compound & symmetry & method & near-Fermi-level density of states (DOS, window half-width ≈ 0.2 eV) [states/eV per atom] \\
\hline
PbHg2Se2Te & Immm & DFT-LDA & 0.299 \\
Zr4VN5 & R-3m, no. 166 & WC & 0.458 \\
Pd3ZrSSe4 & P3m1, no. 156 & MVS & 0.620 \\
Cu2Ge & P-62m, no. 189 & TM & 0.298 \\